Computed values

r²SCAN ΔSCF on r²SCAN+rVV10 geometries predicts that a surface Al atom (bonded to F and 3 N; 1.8 Å below the adsorbate-free surface's top heavy atom; Al-F 1.66 Å, Al-N 1.88 to 1.91 Å) beside intact adsorbed Hf(NMe2)4 on AlN(0001) with 0.75 F per top-layer Al atom (coverage 1.00 per nm²) (remark: its lab check passed, but had no case like this; the slab has an unscreened polarization field; partly dissociated, with a bond stretched by over 18%; the slab's own field lowers the top's lines by roughly 0.55 eV against the substrate's; a bond of the surface opens) has an Al 2p3/2 core-level shift with respect to the substrate line of -0.39 eV and an Al 2p3/2 initial-state shift vs. the substrate line of -0.74 eV.